DFT results

| Compound | Case | Functional | Remark | Zn 2p XPS binding energy shift vs. the mean over Zn atoms in the defect-free film [eV] |
|---|---|---|---|---|
| amorphous In-Ga-Zn oxide (In:Ga:Zn = 5:1:6) | Zn atom (neighbours O at 1.94, 1.99, 2.01 and 2.05 Å; nearest metal Zn at 2.72 Å), defect-free, quenched sample 6 | r2SCAN ΔSCF | not checked against measurements; a learned potential made the glass | 0.11 |